Calculated properties

formula & case & functional & remark & minimum E$_{seg}$ with respect to an equivalent bulk CuAl$_2$ site (negative if bound) [eV] \\
\hline
S substituting for Al at the (101)[010] symmetric tilt grain boundary in θ-CuAl2 & 1.08 solute atoms per nm² & PBEsol & not checked against measurements; a lower structure of the clean boundary exists & -0.41 \\